Simulation summary

tetragonal Na4Li6Cr5F24 (space group I41/a); r²SCAN+U; crystal density: 3.35 g/cm³; formation energy with respect to competing phases: 26 meV per atom
delafossite LaCuO2 (space group R-3m); r²SCAN; crystal density: 5.38 g/cm³; formation energy with respect to competing phases: 19 meV per atom; cohesive energy per atom: 5.87 eV per atom
LiCaVO4 (space group Imma); r²SCAN; crystal density: 3.06 g/cm³; formation energy with respect to competing phases: 23 meV per atom; cohesive energy per atom: 5.67 eV per atom
CaHg(SeO3)2 (space group P21/c); r²SCAN; crystal density: 5.14 g/cm³; formation energy with respect to competing phases: 7 meV per atom; cohesive energy per atom: 3.82 eV per atom
orthorhombic Tl2GeTe4 (space group I222); r²SCAN+rVV10; crystal density: 6.71 g/cm³; formation energy with respect to competing phases: 71 meV per atom; cohesive energy per atom: 2.83 eV per atom
trigonal Ag3FeSc3RhO9 (space group P3m1); r²SCAN+U; crystal density: 5.76 g/cm³; formation energy with respect to competing phases: 26 meV per atom
anhydrous carnotite (KUVO6); r²SCAN; crystal density: 4.92 g/cm³; formation energy with respect to competing phases: -42 meV per atom; cohesive energy per atom: 6.03 eV per atom
simple cubic P; PBE; crystal density: 3.52 g/cm³; formation energy with respect to competing phases: 129 meV per atom; cohesive energy per atom: 3.38 eV per atom; DOS at the Fermi level: 0.32 per eV per atom [measured: P (cubic P4, I-43m): density = 1820 kg/m³ (298 K); P (phase not stated): cohesive energy = 331 kJ/mol (atomization enthalpy at 0 K)]